| formula | space group | case | method | remark | result | experiment |
|---|---|---|---|---|---|---|
| SnSe | - | (001) thin film, roughly 12 angstroms thick | rev-vdW-DF2 | - | unit-cell edge length a 4.283 Å; average nearest-neighbor distance ⟨d_NN⟩ 2.770 Å; separation of the outermost nuclei along the surface normal 8.901 Å | - |
| AlSb | No. 156 | neutral Al vacancy (V(Al)), +0.8% biaxial strain in the (0001) plane, 36-atom supercell | GGA-PBEsol | - | average outward relaxation of the first-neighbor shell around the defect -0.261 Å; displacement d_max of the most displaced host atom 0.359 Å | - |
| ZrN | No. 194 | (10-10)-oriented surface, 8.2 Å thick film | GGA-PBEsol | - | density of states within about 0.2 eV of the Fermi energy 0.384 states/eV per atom | - |
| L12 Fe3Pt | - | - | r²SCAN | doubtful | mean Fermi speed 3.210 10⁵ m/s | - |
| TaW2Mo | No. 35 | (010)-oriented surface, 9.0 Å thick film | DFT-LDA | doubtful: it includes the strain energy of another functional's geometry | E_surf 3.4 J m-2 | - |
| GaAlN2 | No. 166 | neutral Al vacancy (V(Al)), relative to the pure elements, supercell of 32 atoms | PBEsol+D3 | doubtful: it includes the strain energy of another functional's geometry | E_form 7.8 eV | - |
| SnGe | Imm2 | - | PET-OMat-S (machine-learned potential) | - | formation energy 0.0 eV/atom | - |
| SnPbSe2 | - | nanosheet | HSEsol | doubtful | EA 3.0 eV | - |
| Ta2Br5Cl3 | No. 8 | neutral Br vacancy (V(Br)) (site 2 of 3), 30-atom supercell | optB88-vdW | - | calculated widest band gap in the vicinity of the Fermi level 0.847 eV; calculated HOMO-LUMO gap 0.021 eV | - |
| Y2Sc3AlN6 | No. 12 | - | GGA-PBE | - | V/N 12 Å^3/atom | - |
| Sb2S3 | No. 62 | nanosheet, 2 ML | r²SCAN | - | ionization energy 5.5 eV | - |
| Co3NiSi2 | No. 11 | (010)-oriented surface, 3.7 Å thick film | r2SCAN+rVV10 | doubtful: it includes the strain energy of another functional's geometry | E_surf 2.7 J m-2 | - |
| Sn3Si4Ge | No. 8 | - | GGA-PBE | - | density of states within about 0.4 eV of the Fermi energy 0.191 states/eV per atom; formation energy referenced to the Cm phases of Sn3Ge5 and Sn3Si5 3.129 meV/atom | - |
| MgZnSSe | Pmm2 | - | RPBE | - | calculated widest band gap in the vicinity of the Fermi level 2.298 eV; calculated HOMO-LUMO gap 2.298 eV | - |
| AgInTe2 | No. 166 | neutral Te-on-Ag antisite defect (Te(Ag)), 28-atom supercell | r²SCAN | - | density of states within about 0.4 eV of the Fermi energy 0.366 states/eV per atom | - |
| ZrTiInN | P-6m2 | (11-20) surface, 6.4 Å film | SevenNet-0 (machine-learned potential) | - | E_surf 1.4 J m-2 | - |
| hexagonal LaCl3 | - | (0001)-oriented surface, 6.6 Å thick film | GGA-PBE | - | ionization energy 6.9 eV | - |
| rutile TiO2 | No. 136 | (100)-oriented surface, 11.6 Å thick film | SevenNet-0+D3(BJ) (machine-learned potential) | - | E_surf 1.0 J m-2 | TiO2 (rutile, P42/mnm): mean surface energy = 2.2 J/m² (surface enthalpy) |
| GeSi2N4 | No. 6 | C atom occupying a N lattice site (C(N)) (site 5 of 8), 1-in-16 replacement | MACE-MPA-0 (machine-learned potential) | - | substitutional energy 2.6 eV | - |
| beta-Si3N4 | No. 176 | O atom occupying a N lattice site (O(N)) (site 2 of 2), 1-in-16 replacement | GGA-PBEsol | - | substitutional energy 1.1 eV | - |
| Al4As3Sb | No. 8 | neutral native Sb interstitial (Sb(i)), (10-10) biaxial strain ε = +1.2% (indexed on the ordered crystal's axes), 32 atoms per cell | GGA-PBEsol | - | displacement d_max of the most displaced host atom 1.489 Å | - |
| Cs2IrCl6 | No. 225 | - | GGA-PBE | - | net magnetic moment μ 0.1 Bohr magnetons per atom | - |
| HfMo2Si6 | C222 | (001) surface, 19.5 Å film | r²SCAN | - | E_surf 2.1 J m-2 | - |
| loellingite FeAs2 | - | neutral Li interstitial (Li(i)), 24-atom supercell | GGA-PBE | - | total spin magnetic moment of the cell 0.993 μ_B; maximum local spin moment 0.686 μ_B | - |